First-principles data

Al2B [P-3m1, trigonal] was studied in optB86b-vdW, where its mean atomic volume equals 12.8 Å³/atom. In4BiSb3 [I4mm, tetragonal] (at 1.5 GPa) was studied in PBEsol, where its mean atomic volume equals 27.0 Å³/atom. Within PBEsol, Au2ZrP2 [P-3m1, trigonal] is found to have a mean atomic volume of 17.8 Å³/atom. MgLa2Y [P4mm, tetragonal] (+0.8% biaxial strain in the (001) plane) was studied in MACE-MPA-0 (machine-learned potential), where its mean atomic volume equals 32.7 Å³/atom. YLu3Zr2P6 [Amm2, orthorhombic] (+0.75% biaxial strain in the (010) plane) was studied in r²SCAN, where its mean atomic volume equals 20.5 Å³/atom. Within PET-OMAD-S+D3(BJ) (machine-learned potential), PtSnS4 [C2/m, monoclinic] is found to have a mean atomic volume of 19.1 Å³/atom. Within HISS, La3As2O [Immm, orthorhombic] is found to have a mean atomic volume of 25.2 Å³/atom. Within PBEsol, ZrSnO4 [I-4m2, tetragonal] is found to have a mean atomic volume of 14.1 Å³/atom. CdCo3O4 [P-4m2] was studied in rev-vdW-DF2 (remark: not the ground state), where its mean atomic volume equals 12.3 Å³/atom. Mg3HgTe4 [P-43m, cubic] (at 8 GPa) was studied in HSE06, where its mean atomic volume equals 29.3 Å³/atom. MgZn3O4 [Cmmm, orthorhombic] was studied in rigid-ion Morse (force field), where its mean atomic volume equals 9.2 Å³/atom. Within HISS, AlNbO4 [Pnc2, orthorhombic] is found to have a mean atomic volume of 9.9 Å³/atom.